Task: estimate the PBEsol+DMFT at 600 K with a fixed double counting result for Li3Fe4As3P (space group P4mm) (double counting: fixed, bands: pbesol, kelvin: 600).
Answer: magnetic-ion character at the poorer band edge in DMFT, set to 0 if gapless or if a wide band determines the gap 0.00 %

Q: What does PBEsol+DMFT at 600 K with a fixed double counting give for Sc2Mn3Fe (space group P63/mmc) (double counting: fixed, bands: pbesol, kelvin: 600)?
A: The magnetic-ion character at the poorer band edge in DMFT, set to 0 if gapless or if a wide band determines the gap is 0.00 %.

Task: estimate the PBEsol+DMFT at 600 K with a fixed double counting result for FeMnSc (space group Cmcm) (double counting: fixed, kelvin: 600).
Answer: magnetic-ion character at the poorer band edge in DMFT, set to 0 if gapless or if a wide band determines the gap 0.00 %

Q: What does r2SCAN+DMFT at 600 K with a fixed double counting give for N4Ti3Zr (space group Cmmm)?
A: The magnetic-ion character at the poorer band edge in DMFT, set to 0 if gapless or if a wide band determines the gap is 0.00 %.